aqueous cleavage of the B-O bond of [B(OH)F2-OSiH3]⁻ (a cluster model of borosilicate glass) by H3PO4, reactants plus 3 explicit H2O, etchant conc. 1 M, dissociative mechanism; ωB97M-V/C-PCM//B3LYP-D4 (remark: this method missed its lab check; rough, as its top isn't a saddle); ΔG‡ at 25 °C (maximum rise in G from the reactants or any prior minimum) 57.6 kJ/mol; log10 k (Eyring, per bond, k in s⁻¹, 25 °C, 1 M etchant) 2.7
HF2⁻-mediated cleavage of the Si-O bond of Si(OH)2F-OH in water, with 3 extra explicit water molecules and 1 M etchant, via an associative route; ωB97M-V/C-PCM//B3LYP-D4 (remark: this method missed its lab check); ΔG‡ at 25 °C (maximum rise in G from the reactants or any prior minimum) 32.5 kJ/mol; log10 k (Eyring, per bond, k in s⁻¹, 25 °C, 1 M etchant) 7.1
the aqueous cleavage of the Si-O bond of Si(OH)3-OSiH3 (a cluster model of SiO2) by HF2⁻, 4 further explicit waters, etchant at 1 mol/L, associative path; ωB97M-V/C-PCM//B3LYP-D4 (remark: this method missed its lab check); ΔG‡ at 25 °C (maximum rise in G from the reactants or any prior minimum) 55.6 kJ/mol; log10 k (Eyring, per bond, k in s⁻¹, 25 °C, 1 M etchant) 3.1
the aqueous cleavage of the Si-N bond of Si(OSiH3)3-NHSiH3 (a cluster model of silicon oxynitride) by F⁻, 3 further explicit waters, etchant at 1 mol/L, associative path; PBE0-D3(BJ)/SMD//B3LYP-D4 (remark: this method missed its lab check; ωB97M-V's Si-N barriers are far below those from measured etch rates); ΔG‡ at 25 °C (maximum rise in G from the reactants or any prior minimum) 79.4 kJ/mol; log10 k (Eyring, per bond, k in s⁻¹, 25 °C, 1 M etchant) -1.1
Si-Si scission by OH⁻(aq) (Si model cluster: Si(OH)2F-SiH3), with 3 extra explicit water molecules and 1 M etchant, via an associative route; ωB97M-V/SMD//B3LYP-D4 (remark: this method missed its lab check); ΔG‡ at 25 °C (maximum rise in G from the reactants or any prior minimum) 47.0 kJ/mol; log10 k (Eyring, per bond, k in s⁻¹, 25 °C, 1 M etchant) 4.6; log k_2 (Eyring, per bond, k_2 in M⁻¹ s⁻¹, 25 °C, infinite dilution) 8.6
hydrolysis of the Si–N linkage of the Si(OH)2-NH moiety in a ring-shaped silicon nitride model cluster, Si(OH)2NH(SiH2NH)2, in water with H3O⁺ acting as the acid, with 3 extra explicit water molecules and 1 M etchant, via an associative route; r2SCAN-D4/SMD//B3LYP-D4 (remark: this method missed its lab check; ωB97M-V's Si-N barriers are far below those from measured etch rates); ΔG‡ at 25 °C (maximum rise in G from the reactants or any prior minimum) 37.0 kJ/mol; log10 k (Eyring, per bond, k in s⁻¹, 25 °C, 1 M etchant) 6.3
reaction in water in which HO2⁻ oxidizes the Ge-H bond of GeH2(SiH3)-H (a molecular model of SiGe), oxidation by a one-step mechanism, 1 mol dm⁻³ etchant, 3 explicit water molecules added; ωB97M-V/C-PCM//B3LYP-D4 (remark: this method missed its lab check; B3LYP-D4 and ωB97M-V disagree, so the saddle may be misplaced; probably too high, as this functional overestimates saddles with a long O-O bond; ωB97M-V's barriers for Ge and SiGe are far above those from measured etch rates); ΔG‡ at 25 °C (maximum rise in G from the reactants or any prior minimum) 145.7 kJ/mol; log10 k (Eyring, per bond, k in s⁻¹, 25 °C, 1 M etchant) -12.7
H3O⁺-mediated In–As bond hydrolysis in InCl2(H2O)–AsH2 (InAs cluster model) in aqueous solution, microsolvated by 3 additional H2O, c(etchant) = 1 mol/L, bond hydrolysis; ωB97M-V/SMD//B3LYP-D4 (remark: this method missed its lab check; the metal has fewer neighbors than in many solids, so may react far more easily than its film; the metal may hold too few waters; ωB97M-V's barriers on metals are below measured ones); ΔG‡ at 25 °C (maximum rise in G from the reactants or any prior minimum) 77.5 kJ/mol; log10 k (Eyring, per bond, k in s⁻¹, 25 °C, 1 M etchant) -0.8
splitting of the Ge–N bond of Ge(OH)3-NH2 (a molecular model of the oxidised surface of germanium nitride) on reaction with HF in water, with 3 extra explicit water molecules and 1 M etchant, via an associative route; r2SCAN-D4/SMD//B3LYP-D4 (remark: this method missed its lab check; a structure keeps a stray imaginary mode); ΔG‡ at 25 °C (maximum rise in G from the reactants or any prior minimum) 37.2 kJ/mol; log10 k (Eyring, per bond, k in s⁻¹, 25 °C, 1 M etchant) 6.3
neutral aqueous hydrolysis of Si(OH)3–OSiH3 (a cluster mimicking SiO2) at the Si–O bond, no further explicit waters, etchant at 1 mol/L, associative path; LC-ωPBE-D3(BJ)/SMD//B3LYP-D4 (remark: this method missed its lab check); ΔG‡ at 25 °C (maximum rise in G from the reactants or any prior minimum) 142.9 kJ/mol; log10 of the reaction rate per bond in 1/s from the Eyring equation for pure water at 25 °C -12.2
attack of OH⁻(aq) that breaks the Ga–O bond of Ga(OH)2(H2O)-OSi(OH)3 (a cluster representing gallium silicate), microsolvated by 3 additional H2O, c(etchant) = 1 mol/L, bond hydrolysis; r2SCAN-D4/SMD//B3LYP-D4 (remark: this method missed its lab check; the metal has fewer neighbors than in many solids, so may react far more easily than its film; the metal may hold too few waters; ωB97M-V's barriers on metals are below measured ones; forms with a further bridge, which can be much lower, were left out); ΔG‡ at 25 °C (maximum rise in G from the reactants or any prior minimum) 49.2 kJ/mol; log10 k (Eyring, per bond, k in s⁻¹, 25 °C, 1 M etchant) 4.2
the aqueous cleavage of the Si-O bond of Si(OH)F2-OSi(OH)3 (a cluster model of SiO2) by water (helped by H3PO4), 3 further explicit waters, etchant at 1 mol/L, an alternative to the lowest path found, associative path; ωB97M-V/C-PCM//B3LYP-D4 (remark: this method missed its lab check); ΔG‡ at 25 °C (maximum rise in G from the reactants or any prior minimum) 74.1 kJ/mol
aqueous Ga–Sb oxidation reaction between Br2 and the GaCl2(H2O)–SbH2 molecular cluster model of GaSb, stepwise oxidation mechanism, 3 additional explicit waters, etchant concentration 1 mol/L; ωB97M-V/SMD//B3LYP-D4 (remark: this method missed its lab check; rough, as its top isn't a saddle; B3LYP-D4 and ωB97M-V disagree, so the saddle may be misplaced; the metal has fewer neighbors than in many solids, so may react far more easily than its film; the metal may hold too few waters; ωB97M-V's barriers on metals are below measured ones); ΔG‡ at 25 °C (maximum rise in G from the reactants or any prior minimum) 25.3 kJ/mol; log10 k (Eyring, per bond, k in s⁻¹, 25 °C, 1 M etchant) 8.4
aqueous silicon–hydrogen bond oxidation in the Si(SiH3)3–H cluster model of Si with H2SO5 as the oxidizer, one-step oxidation mechanism, with 3 additional explicit waters, etchant as a preformed complex at 1 M; ωB97M-V/SMD//B3LYP-D4 (remark: this method missed its lab check; B3LYP-D4 and ωB97M-V disagree, so the saddle may be misplaced; probably too high, as this functional overestimates saddles with a long O-O bond); ΔG‡ at 25 °C (maximum rise in G from the reactants or any prior minimum) 139.4 kJ/mol; log10 of the per-bond transition state theory rate in s⁻¹ at 25 °C with 1 M preformed etchant complex -11.6
aqueous cleavage of the Zn-O bond of Zn(OH)(H2O)2-OIn(OH)2(H2O) (a cluster model of an oxide of In, Ga, Zn or Sn, such as IGZO or ITO) by F⁻, explicit solvation by 3 further H2O, 1 mol dm⁻³ etchant, mechanism in which the metal first coordinates the new ligand; PBE0-D3(BJ)/SMD//B3LYP-D4 (remark: this method missed its lab check; the metal has fewer neighbors than in many solids, so may react far more easily than its film; the metal may hold too few waters; ωB97M-V's barriers on metals are below measured ones; forms with a further bridge, which can be much lower, were left out); ΔG‡ at 25 °C (maximum rise in G from the reactants or any prior minimum) 34.3 kJ/mol; log10 k (Eyring, per bond, k in s⁻¹, 25 °C, 1 M etchant) 6.8
cleavage of the Si–O bond by aqueous HF2⁻ in the Si(OSiH3)F2-OSiH3 cluster model of SiO2, explicit solvation by 3 further H2O, 1 mol dm⁻³ etchant, associative mechanism as an alternative to the lowest route found; DLPNO-CCSD(T)/CBS//B3LYP-D4 plus ωB97M-V/SMD solvation (remark: this method missed its lab check); ΔG‡ at 25 °C (maximum rise in G from the reactants or any prior minimum) 37.7 kJ/mol
cleavage of the Si–O bond by H3PO4 in water for the Si(OH)3-OSi(OH)3 cluster model of SiO2, explicit solvation by 3 further H2O, 1 mol dm⁻³ etchant, associative mechanism as an alternative to the lowest route found; ωB97M-V/C-PCM//B3LYP-D4 (remark: this method missed its lab check); ΔG‡ at 25 °C (maximum rise in G from the reactants or any prior minimum) 73.4 kJ/mol
aqueous-phase Si–Cl bond breaking by F⁻ attack on a Si(SiH3)3–Cl cluster representing silicon after halogen etching, with 3 extra explicit water molecules and 1 M etchant, via an associative route; ωB97M-V/SMD//B3LYP-D4 (remark: this method missed its lab check; rough, as its top isn't a saddle); ΔG‡ at 25 °C (maximum rise in G from the reactants or any prior minimum) 46.3 kJ/mol; log10 k (Eyring, per bond, k in s⁻¹, 25 °C, 1 M etchant) 4.7
solution-phase oxidation by HO2⁻ of the Ge–Si linkage in Ge(OH)3–SiH3 (a cluster mimicking SiGe, with water as solvent), with 3 more explicit water molecules and 1 mol dm⁻³ etchant, oxidation in more than one step, not the most favourable route found; LC-ωPBE-D3(BJ)/SMD//B3LYP-D4 (remark: this method missed its lab check; ωB97M-V's barriers for Ge and SiGe are far above those from measured etch rates); ΔG‡ at 25 °C (maximum rise in G from the reactants or any prior minimum) 93.4 kJ/mol
aqueous cleavage of the Si-O bond of SiF2-O in the ring SiF2O(SiH2O)4 (a cluster model of SiO2) by HF with H3O⁺, with 3 extra water molecules treated explicitly, 1 mol L⁻¹ preassembled etchant, via an associative pathway; ωB97M-V/SMD//B3LYP-D4 (remark: this method missed its lab check); ΔG‡ at 25 °C (maximum rise in G from the reactants or any prior minimum) 53.5 kJ/mol; log10 of the per-bond transition state theory rate in s⁻¹ at 25 °C with 1 M preformed etchant complex 3.4
HF2⁻ attack on SiH(OH)2–OSiH3 (molecular model of HSQ) in water with cleavage of the Si–O bond, with 3 extra explicit water molecules and 1 M etchant, via an associative route; DLPNO-CCSD(T)/CBS//B3LYP-D4 plus ωB97M-V/SMD solvation (remark: this method missed its lab check); ΔG‡ at 25 °C (maximum rise in G from the reactants or any prior minimum) 42.0 kJ/mol; log10 k (Eyring, per bond, k in s⁻¹, 25 °C, 1 M etchant) 5.4
aqueous cleavage of the Si-Si bond of SiH3-SiH3 (a cluster model of silicon) by HF with HCl, 1 M pre-complexed etchant, +3 explicit H2O, direct reaction, no adduct formed; ωB97M-V/C-PCM//B3LYP-D4 (remark: this method missed its lab check); ΔG‡ at 25 °C (maximum rise in G from the reactants or any prior minimum) 121.9 kJ/mol; log10 of the per-bond transition state theory rate in s⁻¹ at 25 °C with 1 M preformed etchant complex -8.6
hydrolytic Si–N scission by the acid H3O⁺(aq) in a Si(OH)3-NH2 cluster representing silicon nitride, explicit solvation by 6 further H2O, 1 mol dm⁻³ etchant, associative mechanism as an alternative to the lowest route found; PBE0-D3(BJ)/SMD//B3LYP-D4 (remark: this method missed its lab check; ωB97M-V's Si-N barriers are far below those from measured etch rates); ΔG‡ at 25 °C (maximum rise in G from the reactants or any prior minimum) 35.7 kJ/mol
Si-Si scission by OH⁻(aq) (Si model cluster: SiF3-SiH3), with 3 extra explicit water molecules and 1 M etchant, via an associative route; ωB97M-V/SMD//B3LYP-D4 (remark: this method missed its lab check); ΔG‡ at 25 °C (maximum rise in G from the reactants or any prior minimum) 72.4 kJ/mol; log10 k (Eyring, per bond, k in s⁻¹, 25 °C, 1 M etchant) 0.1